According to r²SCAN with semicore states, an O atom (bonded to 1 Ga and 2 Zn at 1.76 to 1.97 Å) in amorphous InGaZnO4 with a low mass density of 5.53 g cm⁻³ (defect-free, quenched sample 7) (remark: such values missed their lab check; a learned potential made the glass; the sign means little, as η is near 1) has a quadrupole coupling C_Q of ¹⁷O of 5.06 MHz.
At the transition-state theory with Eckart tunneling on PBE0-D3(BJ)//ωB97X-D3(BJ) level, the gas-phase abstraction Ru(CH2CHCHCH2)(PhEt) + CH3 → Ru(cyclo[C(CH2CH2)CHCHCHCHCH])(CH2CHCHCH2) + CH4 (PhEt: ethylbenzene) (remark: not checked against measurements) shows a log10 of the rate constant in cm³ molecule⁻¹ s⁻¹ (100 °C, high-pressure limit) of -18.9, a log10 of the rate constant in cm³ molecule⁻¹ s⁻¹ (200 °C, high-pressure limit) of -18.0, a log10 of the rate constant in cm³ molecule⁻¹ s⁻¹ (300 °C, high-pressure limit) of -17.3 and a log10 of the rate constant in cm³ molecule⁻¹ s⁻¹ (400 °C, high-pressure limit) of -16.7.
At the rev-vdW-DF2//r²SCAN+rVV10 level, the reaction Al(hfac)2* + F* → AlF(hfac)2(g) at the added Al atom (originally bonded to 5 F) on α-AlF3(01-12) decorated with a single added AlF3 unit (1.92 nm² cell) (remark: not checked against measurements; crowded by its periodic images) shows a desorption energy of the etch product of 3.01 eV.
According to optB88-vdW//rev-vdW-DF2, Hf(N(CH3)2)3(NH3) adsorbed on Hf/N-terminated HfN(100) (remark: the same calculation in rev-vdW-DF2 missed its lab check; the program warned about an electronic state) has a formation energy (against Hf(s), CH4(g), NH3(g) and H2(g)) of 0.72 eV.
At the r²SCAN+rVV10 level, polar orthorhombic (Pca21) HfO2 with Mg on 6.25% of the cation sites and compensating vacancies on 3.12% of the O sites ((001) film at +2% biaxial strain, one quasi-random Hf30Mg2O62 cell) shows an effective coordination number of Mg of 4.9, a mean bond length of Mg of 2.084 Å, an effective coordination number of Hf of 6.5, a mean bond length of Hf of 2.137 Å, an effective coordination number of O of 3.3 and a mean bond length of O of 2.134 Å.
At the DD-r²SCAN level, Cr on Si's site in α-quartz SiO2 [P3221] (net spin 3 μB at charge -1 and 4 μB at charge -2, in a metastable form at charge -2) (remark: such values missed their lab check) shows a vertical emission energy if radiative (electron capture at charge -1) of 0.14 eV, a vertical photoionization energy (electron release from charge -2) of 3.34 eV, a vertical emission energy if radiative (hole capture at charge -2) of 7.24 eV and a vertical photoionization energy (hole release from charge -1) of 10.44 eV.
According to DFT (r2SCAN), interstitial H in amorphous In-Ga-Zn oxide (In:Ga:Zn = 4:1:1) (charge -1, with H bonded to Ga at 1.60 Å, Zn at 1.84 Å, and 2.45 Å from the nearest O) (remark: a learned potential made the glass; this method's wavenumbers just missed their lab check) has a highest harmonic wavenumber of H of 1802 cm-1 and a Bader charge of H of -0.45 e.
According to a mean-field microkinetic model on rev-vdW-DF2 (worse than guessing on published processes), thermal ALD Rh on Rh(111), pulse sequence [RhCl(PF3)2]2 → HCOOH (doses: 10 Pa for 2 s then 100 Pa for 10 s, with 5 s purges) (remark: this model missed its lab check) has a lowest temperature of the ALD window (scanned from 50 to 400 °C) of 125 °C and a highest temperature of the ALD window (scanned from 50 to 400 °C) of 400 °C.
According to r²SCAN+rVV10, an unsupported (010) nanosheet comprising 6 cationic layers of orthorhombic Pca21-ZrO2 (polar axis c, with 1 HCl taken up on each face per 27 Å² cell) (remark: not checked against measurements) has a polar displacement in the film's middle as a share of the bulk's (along the bulk's direction) of 109 %, a polar displacement of the cations relative to the anions in the film's middle (in-plane magnitude) of 0.315 Å and a polar displacement of the cations relative to the anions in the film's middle (out-of-plane magnitude) of 0.000 Å.
According to r²SCAN+rVV10//rev-vdW-DF2, the reaction Ru(dmbd)(CO)3* → Ru(dmbd)(CO)2* + CO* on Ru(0001) (dmbd: 2,3-dimethylbutadiene) (remark: the same calculation in rev-vdW-DF2 missed its lab check) has an energy of the transition state relative to the gas-phase reactant of -4.22 eV.
At the DFT (PBEsol) level, wurtzite Al0.75Sc0.25N doped with 12.5% In on the cation sites (stress-free, one quasi-random Al30Sc12In6N48 cell, single domain) (remark: not checked against measurements) shows a piezoelectric constant e33 of 2.07 C/m², a piezoelectric constant e31 of -0.69 C/m², a piezoelectric constant e15 of -0.32 C/m² and a piezoelectric constant e31,f of a clamped film of -1.81 C/m².
According to transition-state theory on HSE06-D3(BJ)//r²SCAN+rVV10 with a ωB97M-V cluster correction, the reaction NH2* + aniline → NHPh* + NH3 (surface group's replacement) on Si(100)-(2×1), with one NH2 and one H on each dimer, and every NH2 on the same side of the row (1.18 nm² cell) (remark: not checked against measurements) has a log10 of the rate constant of crossing the barrier in s⁻¹ (from the adsorbed state, 100 °C) of -7.8, a log10 of the rate constant of crossing the barrier in s⁻¹ (from the adsorbed state, 200 °C) of -3.6, a log10 of the rate constant of crossing the barrier in s⁻¹ (from the adsorbed state, 300 °C) of -0.9 and a log10 of the rate constant of crossing the barrier in s⁻¹ (from the adsorbed state, 400 °C) of 1.0.